Compound & Space group & System & Theory & Remark & Result \\
\hline
amorphous SiO2 with 4.1 OH per nm² & - & Mo(CO)6 adsorbed on a full inhibitor layer of 1,3-dimethylimidazol-2-ylidene (bound by IMe + H* → C5H9N2*; 0.7 per nm²), 1.45 nm² cell, gas at 10 Pa & transition-state theory on ωB97M-V//r2SCAN+rVV10 & not checked against measurements; one patch of a glass that a learned potential made; the slab has a lower form; with estimated vibrations & log10 of the equilibrium fractional coverage by the intact molecule at 250 °C, ignoring reactions -7.2 \\
InGaZnO$_{4}$ in a low-density amorphous state at 5.53 g/cm³ & - & 10 O atoms (those within 4 Å of the defect) at an O vacancy holding one H (charge +1; as H on metal; the missing O was bonded to 1 In, 1 Ga and 2 Zn; nearest metals Ga at 1.9 Å, Zn at 2.0 Å, In at 2.3 Å, Zn at 2.6 Å and Ga at 3.5 Å) & DFT-r2SCAN & not checked against measurements; a learned potential made the glass; without the cell's charged background, about 0.2 eV higher per unit of positive charge & mean initial-state ΔE$_{B}$(O 1s) relative to the same atoms with no defect 0.23 eV \\
Si(111) surface with each topmost Si atom bonded to one H atom & - & etch step (*Si)3Si(NH2) + H2O(g) → (*Si)2Si(NH2)(OH) + *SiH (H2O breaking the Si-Si back bond), periodic slab with a lateral area of 1.15 nm² & HSE06-D3(BJ)//r2SCAN+rVV10 & not checked against measurements & energy change on adsorption of the intact reactant (negative if bound) -0.29 eV; energy of the product state with respect to the non-interacting reactants 0.14 eV \\
C at the asymmetric 52.2° grain boundary (3 -4 0)/(2 -11 10) (Σ75) in bcc Mo & - & lowest arrangement found, 2.69 solute atoms per nm² & r2SCAN + Landauer transport & this method missed its lab check on pure metals' clean boundaries & solute-induced increase in specific grain boundary resistance 0.074 fΩ m²; specific resistance 1.02 fΩ m²; average electron reflection coefficient, incident from the (3 $\bar{4}$ 0) grain 54.9 %; average electron reflection coefficient, incident from the (2 $\bar{1}$1 10) grain 54.2 %; Landauer–Büttiker conductance per unit area 0.5355 ×10¹⁵ S/m² \\
CH$_{3}$NH$_{2}$ on Si-terminated C54-TiSi$_{2}$(111) & - & - & optB88-vdW//rev-vdW-DF2 & the same calculation in rev-vdW-DF2 missed its lab check on binding energies & ΔG$_{ads}$ (harmonic approximation, 200 °C, 10 Pa) 0.42 eV; ΔG$_{ads}$ (harmonic approximation, 300 °C, 10 Pa) 0.67 eV; ΔG$_{ads}$ (harmonic approximation, 400 °C, 10 Pa) 0.92 eV \\
bare Ru(0001) surface & - & reaction Ru(chd)(CO)3 → Ru(chd)(CO)2* + CO* (Ru(chd)(CO)3 = tricarbonyl(1,3-cyclohexadiene)ruthenium) at a full inhibitor layer of aniline (bound by aniline → C6H6N* + ½ H2; 1.9 per nm²), lateral cell area: 1.57 nm² & optB88-vdW//r2SCAN+rVV10 & not checked against measurements & adsorbed-product state energy with respect to the isolated reactants -3.73 eV \\
solid Mn(C5H4tBu)2 & - & molecular crystal, space group P21/c, 2 formula units per primitive cell & rev-vdW-DF2 & this method missed its lab check on differences between like compounds; this functional's sublimation energies depend on the pseudopotentials & sublimation energy excluding zero-point and thermal contributions 111.1 kJ mol⁻¹; ΔH$_{sub}$(298 K) estimated as ΔE$_{static}$ − 2RT 106.2 kJ mol⁻¹; energy cost of breaking up the lattice into free molecules without geometry relaxation 118.9 kJ mol⁻¹; single-molecule energy change on optimisation in vacuo from the solid-state geometry -7.8 kJ mol⁻¹ \\
the reactant complex of the gas-phase abstraction Ru(cymene)(chd) + OH → Ru(cyclo[C(CH(CH3)2)CHCHC(CH2)CHCH])(chd) + H2O & - & doublet; chd: 1,3-cyclohexadiene, cymene: p-cymene & ωB97X-D3(BJ) & - & molar entropy at 298 K and 1 bar referenced to the isolated reactants -119.6 J/(mol K); Ru–O bond length (additional bond between the reactants) 1.96 Å; Mayer bond index of the additional Ru–O bond joining the two reactants 0.80; Σq_Hirshfeld (atoms of reactant 1) 0.31 e; net spin population on the first reactant fragment 0.97 \\
monoclinic HfO$_{2}$ & P2$_{1}$/c, #14 & hydrogen interstitial & DFT-HSE06 & a lower state may be missing & most positive thermodynamically stable charge state 1 e; lowest value of q among the stable charge states -1 e \\
Si-H cleavage reaction between the HF$_{2}$⁻ anion and the native oxide layer on Si in aqueous media (cluster model: Si(OSiH$_{3}$)(SiH$_{3}$)$_{2}$-H) & - & microsolvated by 3 extra waters, 1 mol/L etchant, associative route & ωB97M-V/SMD//B3LYP-D4 & this method missed its lab check; rough, as its top isn't a saddle & gas-phase ΔE$_{el}$ part of the activation Gibbs energy at 25 °C 18.9 kJ mol⁻¹; continuum solvation contribution to the Gibbs energy of activation at 25 °C 5.7 kJ mol⁻¹; ZPE contribution to ΔG‡ at 25 °C 8.1 kJ mol⁻¹; ΔH$_{therm}$ contribution to ΔG‡(25 °C) 2.0 kJ mol⁻¹; entropy correction (-TΔS) to the Gibbs activation energy at 25 °C 49.4 kJ mol⁻¹ \\
SnS-type GeS monolayer & - & armchair-direction strain of +2%, laterally clamped, geometry optimization from a polar state & DFT-r2SCAN & not checked against measurements & energy of the valence band top measured from the vacuum level above -5.396 eV; energy of the conduction band bottom with the top-side vacuum level set to zero -3.300 eV \\